1. magnesia, Ag interstitial: r2SCAN distance between Ag and its nearest neighbor O in the +3 charge state 1.90 Å, distance between Ag and its nearest neighbor O in the +2 charge state 1.93 Å, distance between Ag and its nearest neighbor O in the +1 charge state 2.02 Å, distance between Ag and its nearest neighbor O in the 0 charge state 2.18 Å, distance between Ag and its nearest neighbor Mg in the -1 charge state 2.26 Å
2. bixbyite indium sesquioxide (No. 206), F interstitial complexed with the F interstitial, charge -1, spin 1/2, about C1 symmetry, nucleus: In with 1 F at 2.16 Å and 6 O at 2.16 to 2.26 Å, 2.16 Å from the atom with the most spin: HSE06 e²Qq/h of ¹¹⁵In -108 MHz, quadrupole asymmetry parameter 0.49, net unpaired spin inside the atomic Voronoi polyhedron -0.005 electrons, PAW-sphere s spin population of the atom -0.003 electrons, p-orbital spin population in the atom's PAW sphere -0.005 electrons, d-projected spin magnetization within the atom's PAW sphere -0.001 electrons
3. SiCl4* dissociation to SiCl3* + Cl* on the CoSi2(110) surface exposing both Co and Si: RPBE//rev-vdW-DF2 (remark: the saddle is mainly another motion than the bond's breaking; the reactant is unbound in this method, so this means little) reaction barrier measured from the adsorbed reactant 0.81 eV
4. ligand-exchange reaction ScCl3 + Al(N(CH3)2)3 → Sc(N(CH3)2)Cl2 + Al(N(CH3)2)2Cl in the gas phase: r²SCAN-D4//ωB97X-D3(BJ) (remark: not checked against measurements) reaction enthalpy ΔH_r (298 K) -4.3 kJ/mol
5. GaN:Si (P6₃mc) with [Si] = 6.1×10²⁰ cm⁻³ (1.39% of Ga sites), periodically repeated neutral dopants, lattice constants fixed at the undoped r2SCAN values, no SOC: r2SCAN (remark: the same calculation in HSE06 missed its lab check) computed bandgap shift of the undoped host with the same number of added electrons and a uniform compensating background -0.012 eV, blue shift of the absorption edge of the undoped host at the same electron concentration in jellium 1.079 eV, optical effective mass of the undoped host with the same number of electrons added in a jellium background 0.370 m_e, unscreened free-carrier plasma energy of the undoped crystal with as many electrons and a uniform neutralising background 1.51 eV
6. hafnium diboride (No. 191), Cu impurity, chemical potentials bounded by the elemental phases or spontaneous vacancy formation, competing compounds not considered: RPBE on r²SCAN geometries (remark: the same calculation in r2SCAN missed its lab check; may not be converged with the cell's size; this route is in doubt) equilibrium activation energy Q for diffusion via Hf vacancies in the Hf-rich limit, measured from its lowest-energy site 12.31 eV, equilibrium activation energy Q for diffusion via Hf vacancies in the B-rich limit, measured from its lowest-energy site 5.85 eV
7. elementary step Ti(CH3)(NH2)Cl3* + H* → Ti(NH2)Cl3* + CH4* on N/Ti-terminated TiN(100): RPBE//rev-vdW-DF2 activation energy relative to the separately adsorbed reactants 1.30 eV
8. terminal O atom attached to only one Al near the a-Al2O3/monolayer WSe2 heterointerface, depth in a-Al2O3 = 1.0 Å, relative to interface 2: HISS (remark: one site in one model; one charge is only metastable; a nearby site is lower; a lower state of another sort isn't counted; the defect moves or rebonds away from this site; the same calculation in HSE06 missed its lab check) ε(0/-1) − E_VBM (monolayer WSe2) -0.30 eV
9. NiAl (Pm-3m), free-standing 0.94 nm diameter [110] nanowire, 24 atoms per repeat, as Al12Ni12: r2SCAN Fermi-level DOS per atom 0.485 states/(eV atom)
10. gaseous BiH2(vinyl): PBE0-D3(BJ) interatomic distance between the central bismuth atom and the hydrogen atom of the ligand 1.790 Å, interatomic distance between the central bismuth atom and the carbon atom of the ligand 2.228 Å, IAO charge on the central Bi 0.44 e, atoms-in-molecules (AIM) charge of the central Bi atom 0.91 e
11. gas-phase reaction SiCl3(StBu) → SiCl3(SH) + Me2C=CH2: PBE0-D3(BJ) absolute value of the TS imaginary frequency 631 cm^-1, d(C-H) of the breaking bond in the transition state 1.172 Å, d(S-C) of the breaking bond in the transition state 3.046 Å, d_TS(S-H), forming bond 2.103 Å
12. ruthenium (0001) surface, bare before adsorption, with 1.3 × 10¹⁴ Br atoms/cm² adsorbed, removal of one surface atom as Ru(g), 0.76 nm² surface cell: rev-vdW-DF2//r²SCAN+rVV10 (remark: not checked against measurements; an upper bound) E_removal (easiest site found, any ligands from the surface) 8.74 eV
13. β-Ga2O3 (010), clean surface, reaction Ga* + 3 Hacac(g) → Ga vacancy holding 3 H + Ga(acac)3(g) at a top Ga atom (originally bonded to 3 O), 1.37 nm² surface cell: r²SCAN+rVV10 (remark: this method missed its lab check on which materials etch; the surface is metastable, as it has a lower form) ΔE_overall per atom removed -4.05 eV
14. platinum cadmium phosphide (Pt5CdP) (No. 123), r2SCAN lattice parameters and atomic positions: HSE06 + Boltzmann transport with a constant mean free path (remark: not checked against measurements) orbital MR (B ⊥ I, Bλ = 100 T nm, three-axis average) 1.6 %, orbital MR (B ⊥ I, Bλ = 1000 T nm, three-axis average) 34 %, ordinary (orbital) longitudinal magnetoresistance averaged over three axes at a field–mean-free-path product of 100 T nm 0.58 %, ordinary (orbital) longitudinal magnetoresistance averaged over three axes at a field–mean-free-path product of 1000 T nm 13 %
15. the reaction SiH* → H* + Si* on Co(0001): r²SCAN+rVV10//rev-vdW-DF2 (remark: not checked against measurements) reaction energy with each species adsorbed separately -0.10 eV
16. wurtzite ZnO with Mg on 16.7% of the cation sites, (0001) film at +3% biaxial strain, one quasi-random Zn40Mg8O48 cell, lowest unconstrained path found for polarization reversal in 48 formula units: LDA (remark: not checked against measurements) polarisation switching barrier 49.3 meV per formula unit
17. gaseous Me2C=CH2, name: isobutene: r²SCAN-D4//ωB97X-D3(BJ) (remark: this method's mean absolute error is over its lab check's limit) vertical ionization energy 9.13 eV
18. amorphous indium gallium oxide with an atomic In:Ga ratio of 2:1, O atom (bonded to 2 In and 2 Ga; to 1 In and 2 Ga without the defect; 3.48 Å from the defect) at interstitial H (charge -1; as a hydroxyl; nearest metals Ga at 2.3 Å, In at 2.6 Å, Ga at 2.7 Å, In at 3.0 Å and Ga at 3.5 Å): LAK on r²SCAN geometries (remark: such values missed their lab check; a learned potential made the glass; it may ionize in a larger cell; metals trap two of the electrons, and in HSE06 such forms are almost never as stable as charge +1; includes a lasting rearrangement of the glass; the sign means little, as η is near 1) ¹⁷O QCC (C_Q) 2.80 MHz
19. benzene adsorbed on Ir(111), with a quarter layer of O in fcc hollows (2×2), coverage 0.98 per nm², intact: rev-vdW-DF2 (remark: a bond of the surface opens) min. d(C–Ir), adsorbate C to surface Ir 2.15 Å
20. interstitial Cl in amorphous InGaZnO4 (cooled at 270 K/ps), mean over sites, Fermi level at the conduction band minimum, against ½Cl2: HSE06 (remark: a learned potential made the glass; not checked against measurements) defect formation energy, q = -1 -1.05 eV
21. isolated neutral P–Cl diatomic system, lowest-energy electronic solution found, head-on encounter, energy as E_CM: scalar-relativistic LDA (remark: not checked against measurements) minimum internuclear distance at a collision energy of 1 eV 1.517 Å, minimum internuclear distance at a collision energy of 3 eV 1.465 Å, minimum internuclear distance at a collision energy of 10 eV 1.344 Å, minimum internuclear distance at a collision energy of 30 eV 1.171 Å, minimum internuclear distance at a collision energy of 100 eV 0.919 Å, minimum internuclear distance at a collision energy of 300 eV 0.648 Å
22. 3C-carborundum (No. 216), Be on the C site, q = +4, Be relaxed off-site to a vacancy–interstitial-like geometry, no electron–phonon scattering, defect density 1e20 cm⁻³: PBEsol (partly with r²SCAN force constants) + T-matrix and Boltzmann transport (remark: the same calculation in r2SCAN missed its lab check on dopants that give free carriers; the defect's scattering is probably a little low; may not be converged in the phonon mesh; from a small supercell, whose images affect the defect strongly) lattice thermal conductivity κ_L at 300 K including only the force-constant perturbation of the defect 204 W/(m·K)
23. CHOH(ads) → CH(ads) + OH(ads) on mixed-terminated (Co/Si) CoSi(100): r²SCAN+rVV10//rev-vdW-DF2 (remark: not checked against measurements; the energy of spin polarization is rev-vdW-DF2's; the slab's lower magnetic state isn't used) reaction energy with each species adsorbed separately -1.19 eV
24. gaseous ZnHF, name: fluorohydridozinc: CCSD(T)//ωB97X-D3(BJ) (remark: not checked against measurements) vertical ionization energy 12.65 eV, adiabatic ionization energy 12.17 eV, adiabatic electron affinity 0.00 eV, anion vertical electron detachment energy (VEDE) 1.01 eV
25. gas-phase EI fragmentation pathway GeF2I2 + e⁻ → GeFI2 + F⁺ + 2e⁻: PBE0-D3(BJ)//ωB97X-D3(BJ) (remark: not checked against measurements) minimum energy thermochemically required for the reaction at 0 K 22.19 eV
26. amorphous indium zinc oxide with an atomic In:Zn ratio of 1:1, O atom (bonded to 3 In and 1 Zn; 3.88 Å from the defect) at interstitial H (charge +1; as a hydroxyl; nearest metals Zn at 2.3 Å, Zn at 2.5 Å, In at 2.6 Å, Zn at 2.9 Å and In at 2.9 Å): r2SCAN (remark: not checked against measurements; a learned potential made the glass; without the cell's charged background, about 0.2 eV higher per unit of positive charge; with the core hole its sign may differ) initial-state O 1s core-level binding energy shift relative to the O average in the defect-free film 0.18 eV, initial-state chemical shift of the O 1s XPS binding energy from the same atom's defect-free value 0.05 eV
27. single Bi adatom on a MoS2 monolayer: r²SCAN+rVV10 d_TS(ad–S), shortest, lowest-barrier hop 3.48 Å, elevation above the unadsorbed surface's outermost atom at the activated state of the easiest hop 3.04 Å, net atomic charge from Bader analysis at the saddle of the easiest hop 0.13 e, abs(m_s) of the adatom from Hirshfeld partitioning, saddle point of the lowest-barrier hop 2.62 μ_B
28. h-BN (P63/mmc), Se on N's site: HSE06 (remark: this method missed its lab check) upper limit of the stable charge-state range 1 e, minimum stable charge state -1 e
29. amorphous Si3N4 with 4.3×10¹⁴ cm⁻² NH2 and 4.3×10¹⁴ cm⁻² NH, reaction N-H* + Si(nPr)Cl3 → N-Si(nPr)Cl2* + HCl (Si(nPr)Cl3 = trichloro(propyl)silane), 1.16 nm² supercell: r²SCAN+rVV10 (remark: this method missed its lab check on barriers; its edge-sharing tetrahedra may be unusually reactive; one patch of a glass that a learned potential made; the slab has a lower form) activation barrier relative to the adsorbed state 0.53 eV, transition-state energy relative to the separated reactants -0.15 eV
30. the gas-phase dissociative electron attachment e⁻ + Se(OEt)2 → Se(OEt)⁻ + OEt: ωB97M-V//ωB97X-D3(BJ) (remark: not checked against measurements; a structure keeps a stray imaginary mode) minimum energy thermochemically required for the reaction at 0 K 0.52 eV
31. pseudomorphic Cu on Zn(0001): r²SCAN+rVV10 in-plane biaxial strain relative to the film's own bulk fcc (111) (positive = tensile) 3.0 %
32. water-solvated [Ni(H2P2O7)(H2O)5] complex, octahedral, triplet, ligand bound by 1 phosphoryl O, protonated at phosphoryl O ×2; ligand, in any protonation state: pyrophosphate: ωB97M-V/SMD//B3LYP-D4 with 12 explicit outer waters net IAO charge on the outer-sphere waters 0.16 e